- Nb3Ta6Te2S3 (001) surface in P2_1/m: r2SCAN surface formation energy 0.50 J/m²
- SnPtSb in P2/m: r2SCAN modulus of rigidity 36 GPa, Young's modulus 96 GPa
- AuIrNb6 in Pm-3: r2SCAN density ρ 11.31 g/cm^3, signed distance to the hull of all other phases (positive above) 2 meV per atom, cohesive energy per atom 6.42 eV/atom, D(EF) 0.80 per eV per atom
- Pd3Ca2 in Immm: r2SCAN density ρ 6.33 g/cm^3, signed distance to the hull of all other phases (positive above) 7 meV per atom, cohesive energy per atom 3.98 eV/atom, D(EF) 0.31 per eV per atom